Computed values

Task: estimate the a mean-field microkinetic model on rev-vdW-DF2 (worse than guessing on published processes) result for thermal ALD of NiSi2 on Si-terminated NiSi2(111) from Ni(iPr-dad)2, then SiH4, then H2 (doses: 10 Pa for 2 s then 100 Pa for 10 s then 100 Pa for 10 s, with 5 s purges, iPr-dad: 1,4-diisopropyl-1,4-diazabutadiene) (remark: this model missed its lab check; growth from the precursor alone may be false; the model has no sink for the precursor's carbon, so any that stays limits growth; no growth of NiSi2, with solid C favoured; that may be false, as this functional puts deposition too far uphill; not yet steady).
Answer: net Ni growth per cycle (300 °C) 0.063 atoms/nm² and net Si growth per cycle (300 °C) 0.13 atoms/nm²

Task: estimate the rev-vdW-DF2 with HSE06 band edges result for Y$_{Sc}$ in cubic scandium(III) oxide (Wyckoff position 24d, 6 O neighbors, mean distance 2.12 Å, chemical potentials referenced to the elemental phases (Δμ$_i$ = 0)) (remark: not checked against measurements).
Answer: formation energy with Fermi level in mid gap 0.30 eV and most stable charge with Fermi level in mid gap 0.00 e

Task: estimate the transition-state theory on rev-vdW-DF2//r²SCAN+rVV10 result for the reaction Hf(NMe2)4 → C8H23HfN4* + H* (by C-H scission; Hf(NMe2)4 = tetrakis(dimethylamido)hafnium) at a full inhibitor layer of acetylacetone (enol) (bound by Hacac → C5H7O2* + ½ H2; 2.7 per nm²), less one molecule per cell, on bare Cu(111) (1.48 nm² cell, gas at 10 Pa) (remark: not checked against measurements; the inhibitors move aside, over an unknown barrier; with estimated vibrations).
Answer: log10 of the rate constant of the reaction from the adsorbed state in s⁻¹ (250 °C) 4.5

Q: What does hybrid DFT (HSE06) give for wurtzite AlN with Sr on 25% of the cation sites and Zr on 25% of the cation sites (stress-free, one quasi-random Al24Sr12Zr12N48 cell, single domain) (remark: not checked against measurements)?
A: The elastic constant C11 is 206 GPa, the elastic constant C12 is 112 GPa, the elastic constant C13 is 96 GPa, the elastic constant C33 is 141 GPa and the elastic constant C44 is 65 GPa.